Relaxed structures from a DFT study of the gas-phase ligand exchange TaH2Br3 + AlH3 → TaH3Br2 + AlH2Br

They can include metastable forms and fragments. Learned potentials proposed many of the starting structures.

A free molecule (3 Br, 2 H and 1 Ta atoms, singlet), relaxed in ωB97X-D3(BJ):
6
pbc="F F F"
Ta -0.003 0.061 -0.022
Br -0.115 2.345 -0.779
Br -2.055 -0.908 -0.865
Br 2.098 -0.024 1.179
H -0.678 -0.346 1.524
H 0.752 -1.127 -1.037

A free molecule (2 Br, 3 H and 1 Ta atoms, singlet), relaxed in ωB97X-D3(BJ):
6
pbc="F F F"
Ta -0.092 -0.127 -0.085
Br -2.44 0.255 -0.428
Br 1.108 -2.086 -0.79
H 0.622 1.111 -1.077
H 0.801 1.099 0.733
H 0 -0.253 1.648

The products' complex (1 Al, 3 Br, 5 H and 1 Ta atoms, singlet), relaxed in ωB97X-D3(BJ):
10
pbc="F F F"
Ta -0.907 0.507 -0.656
Br -1.35 2.872 -0.541
Br -2.408 -0.849 -1.964
Br 3.121 -0.978 0.234
H -1.241 -0.021 0.976
H 0.582 0.423 -1.546
Al 1.003 -0.648 0.955
H -0.019 -1.112 -0.322
H 0.555 0.912 0.449
H 0.664 -1.107 2.416

An intermediate (1 Al, 3 Br, 5 H and 1 Ta atoms, singlet), relaxed in ωB97X-D3(BJ):
10
pbc="F F F"
Ta 1.204 -0.163 0.084
Br 2.371 1.859 0.604
Br -0.642 -1.964 -0.351
Br 2.833 -1.955 0.348
H 0.079 0.121 1.387
H 1.022 0.195 -1.605
Al -1.73 0.197 -0.03
H -2.539 0.488 -1.356
H -0.229 0.883 -0.483
H -2.37 0.339 1.402

The reactants' complex (1 Al, 3 Br, 5 H and 1 Ta atoms, singlet), relaxed in ωB97X-D3(BJ):
10
pbc="F F F"
Ta -0.295 1.072 0.126
Br -0.717 3.468 0.029
Br -2.163 0.388 -1.279
Br 1.894 1.209 1.182
H -1.119 0.717 1.601
H 0.636 -0.002 -1.057
Al 0.543 -1.603 -0.358
H -0.341 -0.692 0.8
H -0.395 -2.52 -1.23
H 1.957 -2.037 0.186
